* Pb3CdS2Te2 [Pm]: GGA-PBEsol E_f -0.4 eV/atom
* SrCaYAgSe4 [P2/m]: SCAN E_f -1.8 eV/atom
* Ag5Au3Al6 [Amm2]: GGA-PBEsol E_f -0.2 eV/atom
* K2V2HF3Cl4 [Fmmm]: r²SCAN (remark: doubtful: it includes the strain energy of another functional's geometry) E_f -2.2 eV/atom
* gamma-copper molybdate: mBEEF (remark: doubtful: it includes the strain energy of another functional's geometry) E_f -1.7 eV/atom
* Zr2Si [I4/mmm]: PET-MAD-S 1.6 (machine-learned potential) E_f -0.7 eV/atom [experiment: Zr2Si (CuAl2 type, I4/mcm): formation enthalpy -50 kcal/mol, or -0.723 eV/atom (298 K)]
* FrPbCO3F [P-6m2]: GGA-PBEsol E_f -1.8 eV/atom
* ordered BaTe0.75Se0.25S [Cm]: SCAN+rVV10 (remark: doubtful: it includes the strain energy of another functional's geometry) E_f -1.6 eV/atom
* HfZrNi3 [Cmc2_1]: N12 E_f -0.4 eV/atom
* ordered Sn0.2Ge0.8Se0.1S0.5Te0.4 [Amm2]: r²SCAN E_f -0.1 eV/atom
* MgZn3O4 [Pmmm]: AM05 E_f -1.7 eV/atom
* U2N3 [P-3m1]: r²SCAN (remark: doubtful: it includes the strain energy of another functional's geometry) E_f -1.7 eV/atom [experiment: U2N3 (Ia-3): formation enthalpy -169 kcal/mol, or -1.47 eV/atom (298 K)]
* Pd5SnAs2 [Immm]: PET-MAD-S 1.6 (machine-learned potential) E_f -0.4 eV/atom
* MoRu3Al2 [P4/mmm]: HSE (remark: doubtful: it includes the strain energy of another functional's geometry) E_f -0.6 eV/atom
* ZrTi3MoC4 [Cm]: MACE-MPA-0 (machine-learned potential) E_f -0.7 eV/atom
* SrPb3Sb2O [Imm2]: TM E_f -0.7 eV/atom